Computed values

1. monoclinic NiPtSb (No. 11), Sb-121 Mossbauer data: r2SCAN Sb isomer shift relative to InSb 1.88 mm/s, nuclear quadrupole coupling constant of antimony 2.23 mm/s, principal component of the electric field gradient at the antimony site -5.09 ×10²¹ V/m², (V<sub>xx</sub> − V<sub>yy</sub>)/V<sub>zz</sub> at the Sb site 0.54
2. KScI4 (C2/c): r2SCAN+rVV10 principal component of the electric field gradient at the potassium site -1.22 ×10²¹ V/m², (V<sub>xx</sub> − V<sub>yy</sub>)/V<sub>zz</sub> at the K site 0.88, modulus of the potassium nuclear quadrupole coupling e²Qq/h 1.78 MHz, highest zero-field quadrupole resonance frequency of the K nuclei 0.998 MHz, principal component of the electric field gradient at the scandium site 0.97 ×10²¹ V/m², (V<sub>xx</sub> − V<sub>yy</sub>)/V<sub>zz</sub> at the Sc site 0.35